DFT results

With r2SCAN+rVV10, we obtain for centrosymmetric orthorhombic (Pbcn) HfO$_2$ with Al dopants on 6.25% of the metal sites and dopant-compensating vacancies on 1.56% of the O sites (clamped to the polar phase's (111) plane at +3% biaxial strain, in its own lowest orientation, one quasi-random Hf30Al2O63 cell) (remark: not checked against measurements) an energy difference with respect to the film in the monoclinic phase of 49.9 meV per formula unit.

Calculations on HfO$_2$ in the tetragonal P42/nmc phase with 6.25% silicon substitution on the cation sublattice (clamped to the polar phase's (001) plane at +2% biaxial strain, in its own lowest orientation, one quasi-random Hf30Si2O64 cell) with r2SCAN+rVV10 (remark: this method missed its lab check; the tetragonal cell is distorted, and is tetragonal only on average) yield an energy difference with respect to the film in the monoclinic phase of 42.6 meV per formula unit.

With DFT-LDA, we obtain for Hf$_{0.5}$Zr$_{0.5}$O$_2$ + 6.25 at.% Si (cation basis), orthorhombic Pbca, antipolar (clamped to the polar phase's (001) plane at -1% biaxial strain, in its own lowest orientation, one quasi-random Hf15Zr15Si2O64 cell) (remark: not checked against measurements; the monoclinic phase is strongly distorted) an energy difference with respect to the film in the monoclinic phase of 25.1 meV per formula unit.

With GGA-PBEsol, we obtain for ZrO$_2$ + 6.25 at.% Si (cation basis), orthorhombic Pbca, antipolar (clamped to the polar phase's (001) plane at +1% biaxial strain, in its own lowest orientation, one quasi-random Zr30Si2O64 cell) (remark: not checked against measurements) an energy difference with respect to the film in the monoclinic phase of 81.9 meV per formula unit.